First-principles data

PbSnSTe (#160) was studied in GLLB-SC, where its electron effective mass equals 0.16 m₀. Zn6Ga2AlBN8 (#1) was studied in SCAN, where its electron effective mass equals 0.25 m₀.